First-principles data

formula  system  functional  remark  arithmetic mean of the Voigt and Reuss bulk moduli [GPa]  GH [GPa]
Hf0.5Zr0.5O2 (polar orthorhombic Pca2₁) doped with Yb on 18.8% of the cation sublattice and charge-balanced by vacancies on 4.69% of O sites  fully relaxed, single Hf13Zr13Yb6O61 SQS  hybrid DFT (HSE06)  not checked against measurements; the polar phase is strongly distorted  207  90
Ce-substituted Pca2₁ Hf0.25Zr0.75O2, 3.12% of cation sites  fully relaxed, single Zr24Hf7CeO64 SQS  r2SCAN+rVV10  not checked against measurements  214  110
aluminum and phosphorus co-doped tetragonal-phase Hf0.5Zr0.5O2 (P42/nmc), at 9.38% and 9.38% of cation sites, respectively  fully relaxed, single Hf13Zr13Al3P3O64 SQS  r2SCAN+rVV10  not checked against measurements; the tetragonal cell is distorted, and is tetragonal only on average  207  66
Ba-doped monoclinic Hf0.75Zr0.25O2 (P21/c) with Ba on 3.12% of cation sites and charge-compensating vacancies on 1.56% of O sites  fully relaxed, single Hf23Zr8BaO63 SQS  r2SCAN+rVV10  not checked against measurements  174  97